Simulation summary

When the initial uptake of dimethylbis(methylcyclopentadienyl)hafnium with no inhibitor on non-crystalline WO3 bearing 4.1 surface OH per nm² to mimic the native oxide of W metal in comparison with non-crystalline SiO2 bearing 4.1 surface OH per nm² (at 10 Pa precursor) is calculated with transition-state theory on rev-vdW-DF2//r2SCAN+rVV10 (no better than guessing on published processes) (remark: this method missed its lab check on sticking probabilities; first steps on ideal surfaces, not a film's selectivity; one patch of a glass that a learned potential made; the slab has a lower form; this approach missed its lab check on selectivity), the log10 of the uptake rate on oxidised W over that on SiO2 at 150 °C is 1.3, the log10 of the uptake rate on oxidised W over that on SiO2 at 250 °C is 1.8 and the log10 of the uptake rate on oxidised W over that on SiO2 at 350 °C is 1.7.